First-principles data

Crystal & Symmetry & System & Method & Remark & Result \\
\hline
gaseous HfPh(OMe)3⁻ & - & doublet, anion of: trimethoxo(phenyl)hafnium & ωB97X-D3(BJ) & the ion is at best metastable & zero-point vibrational energy 5.794 eV \\
O interstitial near the amorphous Al$_{2}$O$_{3}$/amorphous InGaZnO$_{4}$ interface & - & 5.0 Å into the amorphous Al2O3 from interface 2, bonded to 2 Al + 1 O at charge 0, bonded to 3 Al at charge -2, Fermi level at the VBM of amorphous InGaZnO4, against O2 molecules & DFT-r2SCAN & one site in one model; not checked against measurements & E$_{form}$(q = 0) 0.60 eV; E$_{form}$(q = -2) 3.05 eV \\
CrB-type ScSi & - & J ∥ [100] on (011), single crystal, Fuchs-Sondheimer-type diffuse surfaces with p = 0 & r²SCAN + a Boltzmann size-effect model & not checked against measurements; its bulk resistivity comes from a calculation that missed its lab check & ρ$_{film}$ (5 nm, 295 K) 114 μΩ cm; ρ$_{film}$ (10 nm, 295 K) 80.8 μΩ cm; ρ$_{film}$ (20 nm, 295 K) 63.4 μΩ cm \\
interstitial H in a non-crystalline In-Ga-Zn mixed oxide (In:Ga:Zn = 1:2:1 by moles of metal) & - & average over samples & HISS & a learned potential made the glass; the activation energy is too high, to judge by measurements & long-range diffusion barrier relative to the most stable site, q = +1 1.42 eV \\
wurtzite AlN & - & N-on-Al antisite (NAl), charge +3, spin 1/2, about Cs symmetry, nucleus: Al with 4 N at 1.88 to 1.91 Å, 3.37 Å from the atom with the most spin & DFT-HSE06 & the isotropic part lacks core polarization & principal ²⁷Al hyperfine coupling of smallest magnitude 0.06 MHz; intermediate-magnitude principal component of A(²⁷Al) 0.15 MHz; ²⁷Al principal hyperfine constant A$_{ii}$ (largest in magnitude) 1.90 MHz \\
cubic GaAs & - & defect pair of a Ga vacancy and a N atom occupying an As lattice site (VGa–NAs), charge -2, spin 1/2, about C1 symmetry, nucleus: As with 4 Ga at 2.45 to 2.50 Å, 4.16 Å from the atom with the most spin & DD-PBE0 on HSE06 geometries & the isotropic part lacks core polarization & ⁷⁵As isotropic hyperfine coupling constant a$_{iso}$ 18.7 MHz; ⁷⁵As anisotropic HFCC (A∥ − A$_{iso}$)/2 16.2 MHz \\
the gas-phase dissociative ionization e⁻ + IrCl(CO) → Ir(CO)⁺ + Cl + 2 e⁻ & - & - & B2GP-PLYP-D3(BJ)//ωB97X-D3(BJ) & not checked against measurements & thermochemical threshold at 0 K 12.02 eV \\
rutile SnO$_{2}$ & P4$_{2}$/mnm & C atom occupying a Sn lattice site (CSn) & DD-RSH-CAM & - & free-to-bound emission linewidth at room temperature (hole capture in charge state 0) 0.73 eV \\
TiI⁻ + I dissociation channel of electron attachment to an isolated TiI$_{2}$ molecule & - & - & PBE0-D3(BJ)//ωB97X-D3(BJ) & not checked against measurements & thermochemical threshold at 0 K 2.47 eV \\
tetragonal (P42/nmc) ZrO2 & - & clamped to the polar phase's (111) plane at +1% biaxial strain, in its own lowest orientation & r²SCAN+rVV10 & not checked against measurements & ε$_{∞}$ (mean) 5.09 \\
amorphous phase of In-Ga-Zn-O with 1:1:4 cation stoichiometry & - & Zn atom (bonded to 4 O and 1 H; to 4 O without the defect; 1.70 Å from the defect) at an O vacancy holding one H (charge -1; as H on metal; the missing O was bonded to 4 Zn; nearest metals Zn at 1.5 Å, Zn at 1.7 Å, In at 2.1 Å, Zn at 2.7 Å and Zn at 3.3 Å) & LAK on r²SCAN geometries & such values missed their lab check; a learned potential made the glass; it may ionize in a larger cell; metals trap two of the electrons, and in HSE06 such forms are almost never as stable as charge +1 & zinc-67 quadrupolar coupling C_Q 8.7 MHz \\
the aqueous cleavage of the Sb-O bond of Sb(OH)2-OSb(OH)2 (a cluster model of the native oxide of a III-V compound of Sb) by OH⁻ & - & 3 further explicit waters, etchant at 1 mol/L, associative path & LC-ωPBE-D3(BJ)/SMD//B3LYP-D4 & this method missed its lab check & ΔG of the reactant complex vs. separated reactants (25 °C) 4.6 kJ/mol; ΔG$_{TS1}$ referenced to the separate reactants (Sb–O bond making and H transfer, T = 25 °C) 28.3 kJ/mol; ΔG(separated reactants → intermediate adduct) at 25 °C 14.4 kJ/mol; Gibbs energy of the second transition state relative to the separated reactants (Sb-O forms and Sb-O breaks, 25 °C) 27.7 kJ/mol; relative Gibbs energy of the post-reaction complex (25 °C, separated reactants as zero) 18.4 kJ/mol \\
isolated neutral Zn–Pb atom pair & - & lowest-energy electronic solution found, vs. two non-interacting atoms & scalar-relativistic MP2 & not checked against measurements; lacks spin-orbit coupling, which matters here & potential energy of interaction with the atoms 1.8 Å apart 5.507 eV; potential energy of interaction with the atoms 2 Å apart 1.900 eV; potential energy of interaction with the atoms 2.2 Å apart 0.359 eV; potential energy of interaction with the atoms 2.4 Å apart -0.251 eV \\
gaseous NbI2⁺ & - & triplet, cation of: niobium diiodide & ωB97X-D3(BJ) & - & ω$_{harm}$ (mode 1 of 3, numbered by increasing wavenumber) 57 cm-1; ω$_{harm}$ (mode 2 of 3, numbered by increasing wavenumber) 274 cm-1; ω$_{harm}$ (mode 3 of 3, numbered by increasing wavenumber) 320 cm-1 \\
bare (0001) surface of α-Al$_{2}$O$_{3}$ & - & ordered monolayer of the thiol C8H18S (R-SH → RS* + H*, R = octyl, H* on a surface anion), 2.56 molecules/nm², 1 per cell & rev-vdW-DF2 & this kind of calculation missed its lab check & film thickness from the topmost atom of the uncoated substrate to the topmost atom of the monolayer, ignoring hydrogen 6.6 angstrom \\
bare Ru(0001) surface & - & band of the antisymmetric N-H stretch of NH2 bonded to two Ru (one mode per cell) at the reacting site after the step NH3 → NH2* + H* (NH3 dissociates at a bond to H), A$_{cell}$ = 1.0 nm² & rev-vdW-DF2 & such values missed their lab check in r2SCAN+rVV10; the product may have lower forms & ω$_{harm}$ 3385 cm-1 \\
solid Hf(C17H33N2Si2)(Me) (C17H33N2Si2 has SMILES CC(C)(C)[N-][Si](C)(C)c1cc[c-]([Si](C)(C)[N-]C(C)(C)C)c1) & - & molecular crystal, space group P21/c, Z = 4 in the primitive cell, hypothetical structure based on the Zr analogue & rev-vdW-DF2 & - & d$_{avg}$(Hf–N) 2.098 angstrom; d$_{avg}$(Hf–C) 2.418 angstrom; shortest C···C contact between neighboring molecules 3.08 angstrom; shortest intermolecular d(C···H) 2.72 angstrom; shortest H···H contact between neighboring molecules 2.22 angstrom \\
SiH2Cl2 adsorbed on Ni/Si-terminated NiSi(111) precovered with 0.6 iPr-dad per nm² & - & 1.54 nm² cell, iPr-dad: 1,4-diisopropyl-1,4-diazabutadiene & rev-vdW-DF2 & this method missed its lab check on clean surfaces & adsorption energy E$_{ads}$ (negative = bound) -0.47 eV \\
dissociation of adsorbed Mo(cyclo[C(CHCH$_{3}$)CHCHCHCHCH]) into Mo* and cyclo[C(CHCH$_{3}$)CHCHCHCHCH]* on Mo(111) & - & - & rev-vdW-DF2 & this method missed its lab check; a much lower path may exist; an earlier saddle may be higher; no saddle, and the path may rise further & E$_{max}$(proposed path) − E(adsorbed reactant) 1.14 eV \\
gas-phase reaction HfCpCl3 + HOSiH2OSiH2OH → Hf(OSiH2OSiH2OH)Cl3 + CpH & - & path: direct proton transfer from the second OH; second reactant: a molecular model of a pair of neighbouring silanols; surface modeled: silica & PW6B95-D3(BJ)//ωB97X-D3(BJ) & not checked against measurements & H(TS) − ΣH(isolated starting reactants) at 298 K for step 2 of 2 on the singlet path 19.2 kJ/mol \\
InGaZnO$_{4}$ (amorphous, quench rate = 3 K/ps) & - & Zn atom (bonded to 4 O; 3.78 Å from the defect) at an O vacancy holding one H (charge -1; as H on metal; the missing O was bonded to 2 In and 1 Ga; nearest metals Ga at 1.5 Å, In at 1.8 Å, In at 2.3 Å, Zn at 3.1 Å and Zn at 3.2 Å) & DFT-r2SCAN & not checked against measurements; a learned potential made the glass; it may ionize in a larger cell; metals trap two of the electrons, and in HSE06 such forms are almost never as stable as charge +1; without the cell's charged background, about 0.2 eV higher per unit of positive charge; with the core hole its sign may differ & Zn 1s BE shift (initial state only) vs. mean Zn BE of the defect-free film -0.29 eV; initial-state chemical shift of the Zn 1s XPS binding energy from the same atom's defect-free value 0.02 eV \\
Ce-doped Pbcn HfO$_{2}$ (12.5 cat.% Ce) & - & relaxed lattice parameters and positions (zero stress), one Hf$_{28}$Ce$_{4}$O$_{64}$ SQS, no configurational averaging & HSE06 on r²SCAN+rVV10 geometries & not checked against measurements & E − E_Pca2_1 5.9 meV per formula unit \\
regular C-C bond with added 2 H near the interface of SiO2 on the polar faces of 4H-SiC (model 4) & - & 1.1 Å into the 4H-SiC from its (0001) silicon-face interface with SiO$_{2}$ (interface 1) & DFT-HSE06 & one site in one model & net spin polarization N↑ − N↓ in charge state -1 1 Bohr magnetons; largest local magnetic moment by Hirshfeld analysis, on C, charge state -1 0.54 Bohr magnetons \\
gas-phase dissociative electron attachment e⁻ + InCl3(NCMe) → InCl2(NCMe) + Cl⁻ & - & NCMe: acetonitrile & B2GP-PLYP-D3(BJ)//ωB97X-D3(BJ) & not checked against measurements & thermochemical threshold at 0 K 0.44 eV \\
fcc Ni & - & substitutional Zn impurity (ZnNi) & DFT-PBEsol & the same calculation in RPBE missed its lab check & isotropic elastic dipole (positive for lattice expansion) 2.7 eV \\
a single Ru adatom on Ta(110) with Pt in a quarter of its top layer & - & - & r²SCAN+rVV10 & the added element's arrangement is assumed & adatom–Ta bond length (shortest) at the lowest-barrier diffusion transition state 2.29 angstrom; saddle-point height over the outermost atom of the clean surface, lowest-energy hopping path 1.66 angstrom; q$_{Bader}$ at the saddle point of the easiest hop -0.61 e; Hirshfeld spin moment (absolute value) of the diffusing adatom at the top of the lowest hopping barrier 0.00 Bohr magnetons \\
amorphous phase of In-Ga-Zn-O with 5:1:6 cation stoichiometry & - & O atom (bonded to 4 In at 2.07 to 2.28 Å), sample 2, generated by quenching, no defect introduced & r²SCAN with semicore states & such values missed their lab check; a learned potential made the glass; the sign means little, as η is near 1 & ¹⁷O quadrupole coupling constant (C_Q) 1.98 MHz \\
scission of surface-bound CHCH(C)O into surface-bound CHCHO and a carbon adatom on Ir(211) & - & - & optB88-vdW//rev-vdW-DF2 & not checked against measurements & reaction energy relative to isolated adsorbed species, without coadsorbate interactions -0.80 eV \\
alpha-quartz SiO$_{2}$ & P3$_{2}$21 & defect pair of the H interstitial and the H interstitial (H$_\text{i}$–H$_\text{i}$), charge 0, C2 symmetry, atom: the other of the defect's two H, with 1 H as neighbours & DFT-r2SCAN & - & largest eigenvalue of the on-site force-constant matrix (all other atoms held fixed) 38.6 eV/Å²; self-force constant along the middle principal axis with the rest of the lattice frozen 2.15 eV/Å²; on-site IFC (softest axis, other atoms fixed) 1.31 eV/Å²; harmonic zero-point energy difference (H minus D) 68 meV \\
near-interface O vacancy in Al$_{2}$O$_{3}$/Si(001) & - & lower Si(001)/a-Al$_{2}$O$_{3}$ interface (interface 2), 3.8 Å into the a-Al$_{2}$O$_{3}$, site bonded to 3 Al & DFT-HSE06 & one site in one model; a metastable level; includes a wider rearrangement of the stack; not converged with the cell's size; an unsure charge correction; a lower structure may be missing; this method missed its lab check & ε(+2/+1) − E$_{VBM}$, Si 0.85 eV; energy from the +2/+1 defect level up to the conduction band minimum of silicon 0.28 eV; E(+2/+1) − E$_{V}$, with E$_{V}$ of amorphous Al$_{2}$O$_{3}$ 3.96 eV; depth of the (+2/+1) defect level below the conduction band edge of amorphous Al$_{2}$O$_{3}$ 1.47 eV \\
*Rh(CO) → *Rh + *CO on Rh(211) & - & - & harmonic transition-state theory on rev-vdW-DF2 & this method missed its lab check on barriers & log₁₀ of the forward rate constant k$_{f}$ (s⁻¹) at 200 °C 10.4; log₁₀ of the forward rate constant k$_{f}$ (s⁻¹) at 300 °C 10.9; log₁₀ of the forward rate constant k$_{f}$ (s⁻¹) at 400 °C 11.2; log10 of the site-normalized backward rate constant in s⁻¹ at unit coverages, 300 °C 10.4 \\
the reaction cyclo[CH2CHCHCHCHCH]* → C6H6* + H* on N/Ti-terminated TiN(100) & - & - & harmonic transition-state theory on RPBE//rev-vdW-DF2 & - & log₁₀ of the forward rate constant k$_{f}$ (s⁻¹) at 200 °C 9.0; log₁₀ of the forward rate constant k$_{f}$ (s⁻¹) at 300 °C 9.8; log₁₀ of the forward rate constant k$_{f}$ (s⁻¹) at 400 °C 10.4; log10 of the site-normalized backward rate constant in s⁻¹ at unit coverages, 300 °C 6.7 \\